First-principles data

Within r2SCAN, Ga3Fe2Mn4(11-6) surface (space group C2/m) is found to have a surface energy γ of 1.5 J m-2.
Within r2SCAN, RuBaO4(001) surface (space group I4_1/a) is found to have a valence band maximum below the vacuum level of 5.0 eV.